First-principles data

MnGa2TeSe3 (space group P1), at 600 K
functional: r2SCAN+rVV10
lattice component of thermal conductivity (κl): 2.5 W/(m·K)
kL (no isotope scattering): 2.5 W/(m·K)
lattice contribution to the thermal conductivity with 100 nm grains: 1.7 W/(m·K)
thermal diffusivity due to phonons: 1.6 mm²/s
volumetric heat capacity at constant volume: 1.56 MJ/(m³ K)
heat-capacity-weighted anharmonic linewidth-to-frequency ratio in percent: 2.3